transition-state theory on HSE06-D3(BJ)//r2SCAN+rVV10 gives benzotriazole adsorbed on amorphous SiO2 with 4.1 OH per nm² (1.45 nm² cell, gas at 10 Pa) (remark: not checked against measurements; one patch of a glass that a learned potential made; the slab has a lower form) a log₁₀ of the equilibrium fractional surface coverage of the undissociated molecule at 250 °C, reactions excluded of -0.6.